crystal  symmetry  case  method  result
BiScTe₃  Pnma  temperature: 600, bands: hse06, carriers: holes, doping: 19  AMSET without the carriers' screening of phonons (r2SCAN's bands fitted to HSE06's, with spin-orbit coupling)  AMSET-predicted Seebeck coefficient α at nh = 10¹⁹ cm⁻³ and T = 600 K 398 uV/K; maximum p-type power factor at 600 K from AMSET 6.7 μW/(cm K²); maximum p-type power factor along the best axis at 600 K from AMSET 17.8 μW/(cm K²); p-type power factor anisotropy at 600 K (AMSET, best-axis peak over worst-axis value at the same doping) 14.5; p-type zT_max at 600 K for an assumed κ_lat 0.33
O₂TeY₂  C2/c  temperature: 300  DFT-HSE06  BTE-predicted c-direction phonon thermal conductivity κph at 300 K in HSE06 6.11 W/(m·K)